First-principles data

Q: What does rigid-ion Morse (force field) give for Zr2GeSiO8 (I-4, tetragonal) (-3% biaxial strain in the (001) plane, other dimensions held)?
A: The strain energy Es is 44.44 meV atom⁻¹ and the mean in-plane normal stress in the tension-positive convention is -24.91 GPa.